Calculated properties

Ga diffusion along the Rh(111)/Al-terminated α-Al2O3(0001) coincidence interface, 3:1 supercell match, relative rotation 30°, with the strain (-2.2% and -2.2%) applied to Al2O3 by DFT-r2SCAN (remark: this method missed its lab check; an idealized interface; the cell's two interfaces act on each other across the thin layer) → energy of the substitutional Ga above the most stable state of Ga there 0.00 eV, energy of the pair of substitutional Ga and a vacancy on Rh sites above the most stable state of Ga there 0.49 eV